First-principles data

polar o-Hf0.5Zr0.5O2 with 12.5% of the cations replaced by Y and 3.12% of the O sites left vacant as compensation, film constrained in plane to the (111) net of the polar phase, biaxially strained by +2%, own lowest-energy orientation, alloy modeled by one Hf14Zr14Y4O62 SQS | r2SCAN+rVV10 (remark: the best-oriented polar phase is strongly distorted) | effective coordination number of Y: 6.6 | mean bond length of Y: 2.296 Å | effective coordination number of Hf: 6.5 | mean bond length of Hf: 2.133 Å | effective coordination number of Zr: 6.4 | mean bond length of Zr: 2.147 Å
polar o-HfO2 with 6.25% of the cations replaced by Y and 1.56% of the O sites left vacant as compensation, film constrained in plane to the (111) net of the polar phase, biaxially strained by +2%, own lowest-energy orientation, alloy modeled by one Hf30Y2O63 SQS | r2SCAN+rVV10 | effective coordination number of Y: 6.3 | mean bond length of Y: 2.271 Å | effective coordination number of Hf: 6.6 | mean bond length of Hf: 2.138 Å | effective coordination number of O: 3.3 | mean bond length of O: 2.143 Å
tetragonal P42/nmc Hf0.5Zr0.5O2 with Y substituting 6.25% of the cation sites and H substituting 3.12% of the anion sites, no applied stress, one SQS realization with cell contents Hf15Zr15Y2O62H2 | r2SCAN+rVV10 | effective coordination number of Y: 7.6 | mean bond length of Y: 2.294 Å | effective coordination number of Hf: 6.4 | mean bond length of Hf: 2.131 Å | effective coordination number of Zr: 6.9 | mean bond length of Zr: 2.157 Å